Crystal & Symmetry & System & Theory & Result \\
\hline
CoNiO3 & R-3 & ε_biax = -3% in the (0001) plane & CHGNet 0.3.0 (machine-learned potential) & elastic strain energy 7.936 meV per atom; avg. in-plane stress (+ = tension) -4.755 GPa \\
AsP & - & two-dimensional crystal, isotropic in-plane strain of +1.5% & PET-OMat-S (machine-learned potential) & elastic strain energy 3.641 meV per atom; mean in-plane 2D stress (positive = tensile) 0.909 N/m \\